Simulation summary

With r2SCAN+rVV10, we obtain for a surface Ru atom (bonded to 9 Ru, and to I of the adsorbate; level with the adsorbate-free surface's top heavy atom; one of 9 alike) beside reacted TiI4 (split into I3Ti (on Ru) and I (on Ru)) on clean Ru(0001) (θ = 0.99 nm⁻²) (remark: other products may be lower) a min. Ru-Ru bond distance of 2.57 Å, an upper end of the Ru–Ru bond-length range of 2.73 Å and a r(Ru_surf–I_ads) of 2.81 Å.